BVCSn in P3m1 was studied in GGA-PBE (remark: doubtful), where its formation energy per atom equals 0.24 eV per atom. InScY2N4 in I-4m2 was studied in GGA-PBE, where its formation energy per atom equals -1.42 eV per atom. Within DFT-LDA, TaPb2FeO6 in Fm-3m (remark: doubtful: it includes the strain energy of another functional's geometry) is found to have a formation energy per atom of -2.13 eV per atom. Within optB86b-vdW, Pd6FeMn in P4/mmm (remark: doubtful: it includes the strain energy of another functional's geometry) is found to have a formation energy per atom of -0.13 eV per atom. Within GGA-PBE, InIO3 in P63 (remark: doubtful) is found to have a formation energy per atom of -0.39 eV per atom. Pb2RbTlI6 in P4/mmm was studied in r²SCAN (remark: doubtful: it includes the strain energy of another functional's geometry), where its formation energy per atom equals -0.99 eV per atom. L12 Pt3Pd was studied in r²SCAN, where its formation energy per atom equals -0.03 eV per atom. AlGaW4C2 in P-6m2 was studied in optB88-vdW (remark: doubtful: it includes the strain energy of another functional's geometry), where its formation energy per atom equals 0.04 eV per atom. NaLiBi2O6 in R32 was studied in revTPSS (remark: doubtful: it includes the strain energy of another functional's geometry), where its formation energy per atom equals -1.16 eV per atom. BiBa2ScO6 in P4/mmm (ordered P4/mmm structure with 67% unlike-atom pairs) was studied in r²SCAN, where its formation energy per atom equals -2.68 eV per atom. Within r²SCAN+rVV10, HfTa2CN2 in P3m1 (remark: doubtful: it includes the strain energy of another functional's geometry) is found to have a formation energy per atom of -1.24 eV per atom. HfTaSi2 in P21/m was studied in GGA-PBEsol, where its formation energy per atom equals -0.68 eV per atom. PbAlLa in I41md was studied in PET-MAD-S 1.6 (machine-learned potential), where its formation energy per atom equals -0.51 eV per atom. MoTiPb2O6 in Fm-3m was studied in optB88-vdW, where its formation energy per atom equals -2.33 eV per atom. β-HgS in F-43m was studied in GGA-PBEsol, where its formation energy per atom equals -0.18 eV per atom. Experimentally, it has a formation enthalpy of -53.6 kJ/mol (black, cubic). Within GGA-PBE, HfSi3O8 in C2/m is found to have a formation energy per atom of -2.72 eV per atom. Pb8SSe5Te2 in Pm was studied in r²SCAN (remark: doubtful: it includes the strain energy of another functional's geometry), where its formation energy per atom equals -0.60 eV per atom. Mg3CoO4 in Pm was studied in DFT-LDA (remark: doubtful: it includes the strain energy of another functional's geometry), where its formation energy per atom equals -2.37 eV per atom. Zr3HfSi4 in Pm was studied in GGA-PBE, where its formation energy per atom equals -0.92 eV per atom. GaLiAu in F-43m was studied in DFT-LDA, where its formation energy per atom equals -0.30 eV per atom. Within DFT-LDA, Sn2Ca2SrBa in Pmn21 (remark: doubtful: it includes the strain energy of another functional's geometry) is found to have a formation energy per atom of -0.81 eV per atom. Zr4H5 in P-42m was studied in GGA-PBE, where its formation energy per atom equals -0.48 eV per atom. Within r²SCAN, IrCo3Si4 in R3 (remark: doubtful: it includes the strain energy of another functional's geometry) is found to have a formation energy per atom of -0.51 eV per atom. Within PET-OMAD-S (machine-learned potential), InGa3B2N6 in P3m1 (remark: doubtful: it includes the strain energy of another functional's geometry) is found to have a formation energy per atom of 0.18 eV per atom. stannite Cu2ZnGeSe4 in I-42m was studied in GGA-PBEsol, where its formation energy per atom equals -0.34 eV per atom. Within PBE+U, FeHoRbF6 in Imma is found to have a formation energy per atom of -3.52 eV per atom. Within SevenNet-l3i5 (machine-learned potential), La2ZnSnO6 in P4/mmm is found to have a formation energy per atom of -2.35 eV per atom. Within GGA-PBE, Mn5Ge2Si in Pbam is found to have a formation energy per atom of -0.13 eV per atom. TaHfC2 in P4/mmm was studied in LAK, where its formation energy per atom equals -0.90 eV per atom. Within GGA-PBE, NiAlCo in P3m1 (remark: doubtful: it includes the strain energy of another functional's geometry) is found to have a formation energy per atom of -0.12 eV per atom. Within GGA-PBE, NbTiSrBaO6 in F-43m (remark: doubtful: it includes the strain energy of another functional's geometry) is found to have a formation energy per atom of -2.98 eV per atom. Within DFT-LDA, ZnSe is found to have a formation energy per atom of -0.67 eV per atom. In experiments on it, the formation enthalpy is -38 kcal/mol, or -0.824 eV/atom (298 K).